PBEsol run on tetragonal KNaMgGeO4 [No. 82] finished: magnetic moment = 0.00 μB/atom
r2SCAN+rVV10 run on TlGe2SbSe6 [P1] finished: magnetic moment = 0.00 μB/atom
r2SCAN+rVV10 run on tetragonal Cs2PdCl6 (cesium hexachloropalladate(IV)) [No. 139] finished: magnetic moment = 0.00 μB/atom
r2SCAN run on orthorhombic BaGeN2 [No. 64] finished: magnetic moment = 0.00 μB/atom
vdW-DF3-opt2 run on α-zirconium diiodide finished: magnetic moment = 0.00 μB/atom
r2SCAN run on Y5Ga3 [P63/mcm] finished: magnetic moment = 0.11 μB/atom
r2SCAN run on cubic PaB6 [No. 221] finished: magnetic moment = 0.00 μB/atom
r2SCAN run on monoclinic BaNbVO6 [No. 7] finished: magnetic moment = 0.00 μB/atom
r2SCAN run on LaPdAs2 [P4/nmm] finished: magnetic moment = 0.00 μB/atom
r2SCAN+rVV10 run on monoclinic PdP4S5 [No. 11] finished: magnetic moment = 0.00 μB/atom
r2SCAN run on trigonal LiTmCuF6 [No. 149] (remark: 4f moments left out; the magnetic order is undecided) finished: magnetic moment = 0.11 μB/atom
r2SCAN+U run on eskolaite (chromium(III) oxide) finished: magnetic moment = 0.00 μB/atom
HSE06+D3 run on monoclinic InSb2Se4Br [No. 12] finished: magnetic moment = 0.00 μB/atom
r2SCAN run on LiLu2S4 [Fd-3m] finished: magnetic moment = 0.00 μB/atom
r2SCAN run on NiCrO4 [Cmmm] (remark: the magnetic order is undecided) finished: magnetic moment = 0.33 μB/atom
r2SCAN+rVV10 run on orthorhombic ThGaBi [No. 63] finished: magnetic moment = 0.00 μB/atom